When TiWO5 [I4mm] is calculated with r2SCAN+rVV10, the calculated energy band gap is 1.08 eV.
We ran PBE0@PBE on BaSrZrHfO6 [Pmmm] (at 10 GPa) and found that its calculated energy band gap is 6.06 eV.
When monoclinic ZrO2 [P21/c] is calculated with HSE06@PBE, the calculated energy band gap is 5.58 eV. In experiments on it, the band gap is 5.83 eV (monoclinic, direct).
When Ba2SiGeF12 [C2/m, No. 12] is calculated with PET-MAD-S 1.6 (machine-learned potential), the atomic volume is 13.5 Å3/atom.